According to binary-encounter-Bethe (BEB) theory on G0W0 levels//ωB97X-D3(BJ), gaseous Si(CF3)F (name: fluoro(trifluoromethyl)silicon) (remark: not checked against measurements) has a 12 eV total electron ionisation (EI) cross-section of 0.162 Å², a 15 eV total electron ionisation (EI) cross-section of 0.510 Å², a 20 eV total electron ionisation (EI) cross-section of 1.73 Å², a 30 eV total electron ionisation (EI) cross-section of 4.50 Å², a 50 eV total electron ionisation (EI) cross-section of 7.39 Å² and a 70 eV total electron ionisation (EI) cross-section of 8.54 Å².
At the binary-encounter-Bethe (BEB) theory on G0W0 levels//ωB97X-D3(BJ) level, gaseous CHFBr2 (name: dibromofluoromethane) (remark: not checked against measurements) shows a 12 eV total electron ionisation (EI) cross-section of 0.346 Å², a 15 eV total electron ionisation (EI) cross-section of 1.91 Å², a 20 eV total electron ionisation (EI) cross-section of 4.41 Å², a 30 eV total electron ionisation (EI) cross-section of 7.89 Å², a 50 eV total electron ionisation (EI) cross-section of 10.7 Å² and a 70 eV total electron ionisation (EI) cross-section of 11.2 Å².
According to binary-encounter-Bethe (BEB) theory on G0W0 levels//ωB97X-D3(BJ), gaseous CrCl4 (name: chromium tetrachloride) (remark: not checked against measurements) has a 12 eV total electron ionisation (EI) cross-section of 0.0847 Å², a 15 eV total electron ionisation (EI) cross-section of 1.92 Å², a 20 eV total electron ionisation (EI) cross-section of 5.98 Å², a 30 eV total electron ionisation (EI) cross-section of 11.2 Å², a 50 eV total electron ionisation (EI) cross-section of 15.5 Å² and a 70 eV total electron ionisation (EI) cross-section of 16.4 Å².
According to binary-encounter-Bethe (BEB) theory on Hartree-Fock orbitals with an ωB97M-V threshold, gaseous IO2 (name: iodine dioxide) (remark: not checked against measurements; its ionization threshold is unsure) has a 12 eV total electron ionisation (EI) cross-section of 0.165 Å² and a 15 eV total electron ionisation (EI) cross-section of 0.646 Å².
At the binary-encounter-Bethe (BEB) theory on G0W0 levels//ωB97X-D3(BJ) level, gaseous InBr3(CO) (name: tribromo(carbonyl)indium) (remark: not checked against measurements) shows a 12 eV total electron ionisation (EI) cross-section of 0.910 Å², a 15 eV total electron ionisation (EI) cross-section of 4.04 Å², a 20 eV total electron ionisation (EI) cross-section of 8.52 Å², a 30 eV total electron ionisation (EI) cross-section of 14.2 Å², a 50 eV total electron ionisation (EI) cross-section of 18.5 Å² and a 70 eV total electron ionisation (EI) cross-section of 19.1 Å².
According to binary-encounter-Bethe (BEB) theory on G0W0 levels//ωB97X-D3(BJ), gaseous GaCl2I (name: dichloroiodogallium) (remark: not checked against measurements) has a 12 eV total electron ionisation (EI) cross-section of 0.492 Å², a 15 eV total electron ionisation (EI) cross-section of 2.74 Å², a 20 eV total electron ionisation (EI) cross-section of 6.42 Å², a 30 eV total electron ionisation (EI) cross-section of 10.9 Å², a 50 eV total electron ionisation (EI) cross-section of 13.9 Å² and a 70 eV total electron ionisation (EI) cross-section of 14.3 Å².
At the binary-encounter-Bethe (BEB) theory on G0W0 levels//ωB97X-D3(BJ) level, gaseous TiCl4(CO) (name: carbonyltetrachlorotitanium) (remark: not checked against measurements) shows a 12 eV total electron ionisation (EI) cross-section of 0.101 Å², a 15 eV total electron ionisation (EI) cross-section of 2.35 Å², a 20 eV total electron ionisation (EI) cross-section of 6.98 Å², a 30 eV total electron ionisation (EI) cross-section of 13.3 Å², a 50 eV total electron ionisation (EI) cross-section of 18.4 Å² and a 70 eV total electron ionisation (EI) cross-section of 19.5 Å².
At the binary-encounter-Bethe (BEB) theory on Hartree-Fock orbitals with an ωB97M-V threshold level, gaseous CoH2 (name: cobalt dihydride) (remark: not checked against measurements; its ionization threshold is unsure) shows a 12 eV total electron ionisation (EI) cross-section of 0.355 Å².